First-principles data

Task: estimate the r2SCAN+rVV10 with HSE06 band edges result for Bi2Te2Se on MoTeS (remark: this method failed a lab check: barrier for holes).
Answer: valence band discontinuity ΔEv (positive if higher in the bottom layer) -0.535 eV

Q: What does r2SCAN+rVV10 with HSE06 band edges give for a TiO₂(101) (I4₁/amd)/CuGaS₂(110) (I4̄2d) heterostructure?
A: The valence band discontinuity ΔEv (positive if higher in the film) is -2.71 eV and the conduction band discontinuity ΔEc (positive if higher in the film) is -1.31 eV.

Q: What does r2SCAN+rVV10 with HSE06 band edges give for the PdCoO₂(0001) (R3̄m)/Y₆WO₁₂(101̄1) (R3̄) contact (remark: this method failed a lab check: a barrier's change between two metals on one substrate)?
A: The electron injection barrier is 0.850 eV and the hole injection barrier is 3.57 eV.

Task: estimate the r2SCAN+rVV10 result for a bilayer with SnSe₂ on top of BiBrTe.
Answer: Eb 12.1 meV/Å², interfacial distance 3.61 Å and dipole-induced potential step at the interface 0.0583 eV

Q: What does r2SCAN+rVV10 with HSE06 band edges give for a Li₃N(112̄0) (P6/mmm)/BaTiO₃(100) (P4mm) heterostructure, fit 2?
A: The valence band discontinuity ΔEv (positive if higher in the film) is 2.20 eV and the conduction band discontinuity ΔEc (positive if higher in the film) is 0.921 eV.

Task: estimate the r2SCAN+rVV10 result for SiSe₂(100) (Ibam) on top of TiO₂(100) (P4₂/mnm).
Answer: work of separation per unit area 0.160 J/m2, shortest film–substrate distance 3.08 Å and interfacial dipole shift -0.231 eV

Q: What does r2SCAN+rVV10 give for PrN(100) (Fm3̄m) on top of AlN(112̄0) (P6₃mc)?
A: The work of separation per unit area is 2.81 J/m2, the shortest film–substrate distance is 2.04 Å and the interfacial dipole shift is -2.76 eV.

Q: What does r2SCAN+rVV10 with HSE06 band edges give for a LuNbO₄(010) (C2/c)/Si(111) (Fd3̄m) heterostructure?
A: The valence band discontinuity ΔEv (positive if higher in the film) is -3.43 eV and the conduction band discontinuity ΔEc (positive if higher in the film) is 0.653 eV.

Task: estimate the r2SCAN+rVV10 result for Rb₂O(100) (Fm3̄m) on top of MgF₂(100) (P4₂/mnm), fit 3.
Answer: work of separation per unit area 0.212 J/m2, shortest film–substrate distance 2.97 Å and interfacial dipole shift -1.25 eV

Q: What does HSE06 with r2SCAN's spin-orbit shift give for SnS on SnSe2 (remark: unreliable, as it has next to no gap)?
A: The computed band gap Eg of the bottom layer is 1.45 eV and the computed band gap Eg of the top layer is 2.13 eV.

Q: What does r2SCAN+rVV10 give for WB₂(101̄2) (P6₃/mmc) on top of MgTe(101̄0) (P6₃mc) (remark: this method failed a lab check: work of separation)?
A: The work of separation per unit area is 1.35 J/m2.

Task: estimate the a dielectric-dependent hybrid+SOC result for the interface of La₀.₅Bi₀.₅Al₀.₇₅Sc₀.₂₅O₃ with Sr₀.₅Ba₀.₅TiO₃ on SrTiO₃(001) (remark: this method failed a lab check: barrier for electrons).
Answer: conduction band discontinuity ΔEc (positive if higher in the second layer) -1.14 eV